First-principles data

B diffusion along the Σ13 (510)[001] symmetric tilt grain boundary in bcc Mo by RPBE (remark: the same calculation in r2SCAN missed its lab check) -> energy of the segregated solute minus that at its most stable site in bulk Mo -3.64 eV